crystal, symmetry, system, method, largest lasting moment of a d shell in the paramagnet [μB], largest instantaneous moment of a d shell [μB]
MnAu2Ag, "I-4m2, #119", "Ni_Ag defect, 1/9 substitution", PBEsol+DMFT, 3.951, 4.023
Fe13CoIr2, "P4/mmm, #123", -, PBEsol+DMFT, 2.220, 2.577
Fe4Pt5, I4/mmm, "(110) surface, 11.4 Å film", PBEsol+DMFT, 2.963, 3.067
MnPd3Ga2, "P4/mmm, #123", "(110) face, 4.4-Å-thick slab", PBEsol+DMFT, 4.096, 4.159
karrooite (MgTi2O5), -, "Cu_Ti defect, dopant: Cu, 25%", PBEsol+DMFT, 0.107, 0.937
Li2PdBr6, "P-31m, #162", -, PBEsol+DMFT, 0.016, 1.004
Fe2Rh8Zn2Sn3Pb, "I4/mmm, #139", -, PBEsol+DMFT, 2.887, 3.007
Ta3CrC4, "P4/mmm, #123", -, PBEsol+DMFT, 1.601, 2.373